Zr-substituted hexagonal MoSi2(10-11) (one Mo site, 4.6 Å below the Si-terminated surface) | rev-vdW-DF2 (remark: this method missed its lab check on pure metals) | Zr-for-Mo substitution energy vs. solid zirconium and molybdenum 0.10 eV
zirconium incorporated substitutionally at one lattice site 5.2 Å into ferromagnetic nickel from its (100) surface | BEEF-vdW on rescaled rev-vdW-DF2 geometries (remark: the same calculation in rev-vdW-DF2 missed its lab check on pure metals) | E_sub (Zr from Zr(s), Ni to FM Ni(s)) -0.93 eV